At the HSE06 level, a (11-20)-oriented film of RuMoGe (about 8 Å thick, orientation given in the ordered crystal's axes, with cobalt in place of the outermost ruthenium) shows a calculated VBM–CBM gap of 0.00 eV.
According to r²SCAN, a (001)-oriented film of Sn$_{2}$RuY (about 11 Å thick, orientation given in the ordered crystal's axes, with indium in place of the outermost tin) has an electronic DOS in a window of about ±0.2 eV centered on the Fermi energy of 0.606 states/eV per atom.
At the PBEsol level, monoclinic Ti$_{2}$Sc$_{3}$N$_{4}$ [C2/m] shows a cell volume per atom of 11.5 Å^3/atom.
According to BLYP, a (010) slab of monoclinic RhSbO$_{4}$ [P2$_{1}$/c] (9.2 Å thick film) has a CBM depth below vacuum of 5.67 eV.
At the HSE06 level, neutral Zr$_\text{Ti}$ (site 3 of 3) in tetragonal ordered Zr$_{0.5}$Ti$_{0.5}$N [P4mm] (48-site supercell, all Δμ = 0 relative to the elemental phases) (remark: doubtful: it includes the strain energy of another functional's geometry) shows a formation enthalpy of -0.28 eV.
At the SG4 level, monoclinic In$_{2}$ZnCu$_{2}$S$_{5}$ [Cm] (remark: doubtful: it includes the strain energy of another functional's geometry) shows an E$_{f}$ of -0.49 eV per atom.
At the r2SCAN+rVV10 level, neutral S$_\text{C}$ in hexagonal Sc$_{4}$MgC$_{2}$S [P-6m2] (32-atom supercell) shows an electronic DOS in a window of about ±0.4 eV centered on the Fermi energy of 0.485 states/eV per atom.
At the r²SCAN level, Mn substituting for Mo (site 3 of 3) in Mo3Rh5 [Amm2] (1 in 12) shows a unit-cell parameter a of 4.371 Å, a lattice parameter b of 5.457 Å, a lattice constant c of 9.533 Å, an average bond length at the dopant site (12 nearest neighbors) of 2.725 Å and a relative change in volume per atom of -0.210 %.
At the SevenNet-0 (machine-learned potential) level, neutral Si$_\text{In}$ in tetragonal InRh$_{2}$Si [P4/mmm] (32-site supercell, all Δμ = 0 relative to the elemental phases) shows a formation enthalpy of 0.27 eV.
According to vdW-DF-C09, the (11-20) surface of Ru2IrCo4 [R3m] (5.2 Å film) has a net magnetic moment μ of 0.88 μB/atom.
At the SevenNet-0 (machine-learned potential) level, a (100) slab of tetragonal SnRh$_{2}$Fe [I4/mmm] (6.1 Å thick film) shows a surface energy γ of 1.51 J/m^2.
According to HSE06, a neutral Si-on-Rh antisite in Ti2RhSi2 [P4/mbm] (30-atom cell) has an electronic DOS in a window of about ±0.4 eV centered on the Fermi energy of 0.434 states/eV per atom.
According to r²SCAN, neutral v$_\text{Ge}$ in a sheet of copper metagermanate (30-site supercell, all Δμ = 0 relative to the elemental phases) (remark: not the ground state) has a formation enthalpy of 8.41 eV.
At the HSE06 level, a (110) slab of monoclinic SnInI$_{3}$ [C2/m] (12.9 Å thick film) shows an average nearest-neighbor distance of 3.019 Å, a film thickness measured between the outermost atomic centers of 11.96 Å and a shortest interatomic distance of 2.890 Å.
At the HISS level, a (110) slab of tetragonal Cu$_{4}$Ni$_{4}$Pd [I4/mmm] (10.7 Å thick film) shows an electronic DOS in a window of about ±0.2 eV centered on the Fermi energy of 0.199 states/eV per atom, a spin polarization around the Fermi energy of -1.40 % and a largest on-site spin moment of 1.009 μB.
According to rMS-RPBEl, neutral v$_\text{Bi}$ in orthorhombic BiAuCs$_{2}$ [Cmcm] (32-site supercell, all Δμ = 0 relative to the elemental phases) (remark: doubtful: it includes the strain energy of another functional's geometry) has a formation enthalpy of 2.02 eV.